Calculated properties

tetragonal HfVO₄ (I4̄m2, #119) (initial space group I4̄m2) was studied in DFT-PBE, where its density of states within about 0.2 eV of the Fermi level equals 0.551 states/eV per atom, its spin polarisation near the Fermi level equals 99.29 % and its largest spin moment on one atom equals 0.838 μB. Within DFT (LDA), L11 NiCu (R3̄m, #166) (remark: doubtful) is found to have a density of states within about 0.2 eV of the Fermi level of 0.848 states/eV per atom and a largest spin moment on one atom of 0.000 μB. A sheet of In₅GaS₆ was studied in DFT-PBEsol (remark: doubtful), where its ionization potential equals 6.44 eV. orthorhombic Si₃C₂ (Imm2, #44) was studied in PET-MAD-S 1.6 (machine-learned potential), where its volume equals 12.3 Å³ per atom. rhombohedral AsAlO₃ (R3m, #160) was studied in DFT-PBE, where its elastic constant C13 equals 23.34 GPa, its elastic constant C33 equals 165.2 GPa, its elastic constant C44 equals 25.07 GPa, its Poisson's ratio (Hill average) equals 0.313, its longitudinal speed of sound in a polycrystal equals 6.140 km/s and its transverse speed of sound in a polycrystal equals 3.205 km/s. trigonal Ga₂AlNAs₂ (P3m1, #156) was studied in DFT (r2SCAN), where its energy of formation equals -0.36 eV per atom. B2 RbCl (ε_biax = +2.4% in the (110) plane, all other strains zero) was studied in rSCAN, where its energy relative to the unstrained cell equals 3.752 meV/atom and its mean in-plane stress, positive in tension equals 1.032 GPa. Within PET-OMat-S (machine-learned potential), hexagonal ScAsSe₂Te₂ (P6̄m2, #187) (remark: doubtful: it includes the strain energy of another functional's geometry) is found to have an energy of formation of -0.48 eV per atom.